With r2SCAN, we obtain for a (100)-oriented surface of IrNb$_2$Si$_2$ (space group P4/mbm) (9.2 Å thin film) a mean distance to the nearest neighbour of 2.488 Å, a distance between the film's outermost nuclei of 8.148 Å and a shortest distance between two atoms of 2.332 Å.
With PET-OMAD-S (machine-learned potential), we obtain for ordered Ta$_{0.75}$Nb$_{1.25}$N$_3$ (space group Pm) (remark: doubtful: the cells may differ in a second way, such as a distortion that only some of them made, so their differences needn't come from the stated change) an energy of mixing from Ta2N3 and Nb2N3 in the Pnma structure of -1.775 meV/atom.
With PBEsol, we obtain for the (100) surface of TiNi3 (space group I4/mmm) (3.5 Å film) a surface energy of 2.69 J/m2.
With MS-PBEl, we obtain for Ag substituting for Rh (Ag$_{Rh}$) in Al$_4$RhSi$_2$Sr (space group P4/mmm) (12.5% Ag substitution) a density of states within about 0.4 eV of the Fermi level of 0.239 states/eV per atom.